DFT results

Within r2SCAN+SOC, Zr3TiAs4 (11-20) [P3m1, No. 156] (slab thickness = 5.6 Å) is found to have a work function of 4.10 eV. Within PBEsol, a film, in (110) orientation, of AgZnTe2 (approximately 9 Å thick, with S on the outermost Te sites) (remark: doubtful: the cells may differ in a second way, such as a distortion that only some of them made, so their differences needn't come from the stated change) is found to have a work function of 5.34 eV. A film, in (110) orientation, of ZrAg4 (t_film ≈ 14 Å, surface ∥ parent {210}_cubic) was studied in LDA, where its work function equals 4.83 eV. ZrAsS (100) [Immm, No. 71] (slab thickness = 5.4 Å) was studied in PBEsol, where its work function equals 3.65 eV. MgHf2C (11-20) [R-3m, No. 166] (slab thickness = 9.8 Å) was studied in r2SCAN, where its work function equals 3.36 eV. Within HSE06, YScZnIn (110) [F-43m, No. 216] (slab thickness = 10.0 Å) is found to have a work function of 3.86 eV. A 2D sheet of YInSe3 [R3m, No. 160] (3-layer stack) was studied in HISS (remark: doubtful), where its work function equals 4.33 eV. Within PBEsol+SOC, the (100) surface of CaPdGa2Ge [I4mm] (6.2 Å film) is found to have a work function of 4.00 eV. Au4Al (010) [Cmmm, No. 65] (slab thickness = 14.6 Å) was studied in r2SCAN+SOC, where its work function equals 5.14 eV. U2Ir2Sn (100) [P4/mbm, No. 127] (slab thickness = 3.8 Å) was studied in r2SCAN (remark: doubtful), where its work function equals 3.53 eV. BaIn2Ir4Sn4 (001) [I-42m, No. 121] (slab thickness = 9.6 Å) was studied in optPBE-vdW, where its work function equals 4.47 eV. Within LDA, a Sn-on-Ga substitution (Sn_Ga) in a sheet of RhGaSe3 (on 1 of 4 sublattice sites) is found to have a work function of 5.27 eV. A film, in (110) orientation, of Zr4FeAg (approximately 9 Å thick, with Ti on the outermost Zr sites) was studied in HSE06 (remark: doubtful: this k-mesh is coarse for a metal), where its work function equals 3.24 eV. Within r2SCAN, La6InSn2 (10-10) [P-62m, No. 189] (slab thickness = 15.0 Å) is found to have a work function of 2.72 eV. Within GAM, the (110) surface of Fe3Co2Ni3 [P4mm] (6.9 Å film) is found to have a work function of 4.32 eV. Within rev-vdW-DF2, a film, in (101) orientation, of Sc3Ru2Pt (approximately 12 Å thick, {310} in cubic notation, with rhodium replacing the outermost ruthenium) is found to have a work function of 3.56 eV.